Simulation summary

We ran r2SCAN meta-GGA on CaIrO4 [P21/c] and found that its volumetric mass density is 6.50 g/cm^3, its formation energy ΔEcp relative to the most competing phases is 60 meV per atom and its cohesive energy (E_coh) is 5.02 eV per atom.

We ran r2SCAN meta-GGA on CsLuO2 [P3121] and found that its volumetric mass density is 6.19 g/cm^3, its formation energy ΔEcp relative to the most competing phases is 88 meV per atom and its cohesive energy (E_coh) is 5.45 eV per atom. Experimentally, CsLuO2 (phase not stated) has a density of 7.8 g/cm³.

When full-Heusler ScAu2Al is calculated with DFT (PBE), the volumetric mass density is 10.77 g/cm^3, the formation energy ΔEcp relative to the most competing phases is 5 meV per atom, the cohesive energy (E_coh) is 4.12 eV per atom and the N(EF) is 0.48 per eV per atom.

When BaBeNpN3 [Cmcm] is calculated with r2SCAN meta-GGA, the volumetric mass density is 7.85 g/cm^3 and the cohesive energy (E_coh) is 5.38 eV per atom.

When ScTiGe4 [Amm2] is calculated with r2SCAN meta-GGA, the volumetric mass density is 6.18 g/cm^3, the cohesive energy (E_coh) is 4.53 eV per atom and the N(EF) is 0.30 per eV per atom.

When NbRe6B3 [P63mc] is calculated with r2SCAN meta-GGA, the volumetric mass density is 16.90 g/cm^3, the formation energy ΔEcp relative to the most competing phases is 42 meV per atom, the cohesive energy (E_coh) is 7.33 eV per atom and the N(EF) is 0.50 per eV per atom.

When EuAg2Si2 [I4/mmm] is calculated with DFT (PBE), the volumetric mass density is 7.18 g/cm^3, the formation energy ΔEcp relative to the most competing phases is -24 meV per atom, the cohesive energy (E_coh) is 3.60 eV per atom and the N(EF) is 0.54 per eV per atom.

When Na2CrReO6 [P21/c] is calculated with r²SCAN+U, the volumetric mass density is 5.93 g/cm^3.